Computed values

monoclinic W3CuAl2 (space group P2/m, #10)
functional: DFT (PBEsol)
DOS near EF (about ±0.2 eV): 0.497 states/eV per atom
direction-averaged Drude plasma frequency: 5.522 eV
direction-averaged ρλ: 10.10 10⁻¹⁶ Ω m²

MgWRh2 (space group P4/mmm), +1.5% biaxial strain in the (100) plane
functional: DFT-LDA
DOS near EF (about ±0.2 eV): 0.662 states/eV per atom
⟨vF⟩: 4.990 10⁵ m/s

Sc2HfAg (space group P4/mmm)
functional: r2SCAN+SOC
DOS near EF (about ±0.2 eV): 0.957 states/eV per atom

orthorhombic RhPt2 (space group Immm, #71)
functional: optB86b-vdW
DOS near EF (about ±0.2 eV): 1.945 states/eV per atom
⟨vF⟩: 3.505 10⁵ m/s